Simulation summary

r2SCAN predicts that LaPd<sub>9</sub>In<sub>2</sub> (space group P4/mmm) has a spectral position of the reflectivity minimum of 610 nm and a reflectivity at the dip of 54 %. r2SCAN+U predicts that AlCrO<sub>4</sub> (space group Cmmm) has a spectral position of the reflectivity minimum of 530 nm and a reflectivity at the dip of 10 %. r2SCAN gives Hf<sub>4</sub>GaAlC<sub>2</sub> (space group P-6m2) a spectral position of the reflectivity minimum of 480 nm and a reflectivity at the dip of 40 %. r2SCAN predicts that Ti<sub>4</sub>Fe<sub>3</sub>Co (space group Pmmm) has a spectral position of the reflectivity minimum of 510 nm and a reflectivity at the dip of 51 %. r2SCAN gives YMg<sub>11</sub>Cu (space group C2/m) a spectral position of the reflectivity minimum of 720 nm and a reflectivity at the dip of 73 %. r2SCAN gives G-phase Ti<sub>6</sub>Ni<sub>16</sub>Si<sub>7</sub> a spectral position of the reflectivity minimum of 430 nm and a reflectivity at the dip of 50 %. r2SCAN predicts that SrAuAs<sub>2</sub> (space group Cmcm) has a spectral position of the reflectivity minimum of 500 nm and a reflectivity at the dip of 35 %. r2SCAN predicts that BaCaAu<sub>5</sub>Si<sub>2</sub> (space group P4/mmm) has a spectral position of the reflectivity minimum of 480 nm and a reflectivity at the dip of 39 %. r2SCAN predicts that La<sub>3</sub>Zn<sub>2</sub>Si<sub>4</sub> (space group C2/m) has a spectral position of the reflectivity minimum of 440 nm and a reflectivity at the dip of 40 %. r2SCAN gives Y<sub>3</sub>Pd<sub>4</sub>Zn<sub>2</sub> (space group C2/m) a spectral position of the reflectivity minimum of 400 nm and a reflectivity at the dip of 43 %. r2SCAN gives Y<sub>6</sub>PtP<sub>2</sub>Se<sub>3</sub> (space group C2/m) a spectral position of the reflectivity minimum of 560 nm and a reflectivity at the dip of 20 %. r2SCAN predicts that ScPdCuZn (space group F-43m) has a spectral position of the reflectivity minimum of 530 nm and a reflectivity at the dip of 20 %.